Computed values

## Pd5Rh(101) slab in P4/mmm, 5.3 Å thin film
MS-B86bl results
remark: doubtful: it includes the strain energy of another functional's geometry
surface energy: 1.83 J/m²

## SnPb4SSe4(11-20) slab in R3m, 6.4 Å thin film
rev-vdW-DF2 results
remark: doubtful: it includes the strain energy of another functional's geometry
surface energy: 0.58 J/m²

## Ta2WMo6 in C2/m, (100) surface, 12.2 Å film
PET-OMAD-S (machine-learned potential) results
surface energy: 3.28 J/m²

## Sr5O4 in I4/m, (001) surface, 10.4 Å film
r²SCAN results
surface energy: 0.41 J/m²

## CdS(11-20) slab in R3m, 10.3 Å thin film
r²SCAN results
surface energy: 0.45 J/m²

## Mo2TaTi2(0001) slab in R-3m, 13.9 Å thin film
GGA-PBEsol results
surface energy: 2.50 J/m²

## Ir2Rh in Immm, (001) surface, 12.1 Å film
r²SCAN results
surface energy: 3.36 J/m²

## Ni7Ti6(10-11) slab in R-3m, 4.0 Å thin film
PET-OMat-S (machine-learned potential) results
surface energy: 2.25 J/m²

## Al2In3P5(100) slab in C2, 18.1 Å thin film
r²SCAN results
surface energy: 1.61 J/m²

## ZrVAg in P4/nmm, (100) surface, 10.7 Å film
r2SCAN+SOC results
remark: doubtful: it includes the strain energy of another functional's geometry
surface energy: 1.86 J/m²

## InTi4SbN2(11-20) slab in P-6m2, 4.7 Å thin film
HSE results
remark: doubtful: it includes the strain energy of another functional's geometry
surface energy: 1.53 J/m²

## Sc5CN4(001) slab in I4/m, 9.0 Å thin film
MACE-MPA-0 (machine-learned potential) results
surface energy: 1.27 J/m²

## In4Sr2Ba3(10-11) slab in P-3m1, 4.6 Å thin film
WC results
remark: doubtful: it includes the strain energy of another functional's geometry
surface energy: 0.68 J/m²

## RhCo2Ni in P3m1, (11-20) surface, 6.4 Å film
SevenNet-0 (machine-learned potential) results
surface energy: 2.11 J/m²

## ThAu2In in Fm-3m, (110) surface, 12.5 Å film
r²SCAN results
surface energy: 1.05 J/m²

## ZrNbSb in Pnma, (100) surface, 14.7 Å film
r2SCAN+SOC results
remark: doubtful: it includes the strain energy of another functional's geometry
surface energy: 2.20 J/m²